First-principles data

| Crystal | System | Functional | Remark | Isotropic ¹⁷O hyperfine coupling [MHz] | Principal ¹⁷O hyperfine value (smallest in size) [MHz] | Principal ¹⁷O hyperfine value (middle in size) [MHz] | Principal ¹⁷O hyperfine value (largest in size) [MHz] |
|---|---|---|---|---|---|---|---|
| am-InGaZnO4 | O atom (neighbours Ga at 1.88 Å (which has 4 O), Zn at 1.99 Å (4 O), Zn at 2.00 Å (4 O), Zn at 2.05 Å (4 O); 2.63 Å from the defect) at interstitial H (charge 0; as H on metal; nearest metals Zn at 1.7 Å, In at 2.2 Å, Ga at 2.7 Å, Ga at 3.1 Å and Ga at 3.2 Å) | LAK on r2SCAN geometries | a learned potential made the glass; the structure isn't a minimum in HSE06; this form is never the stable one in HSE06 | -18.1 | -5.7 | -5.9 | -42.8 |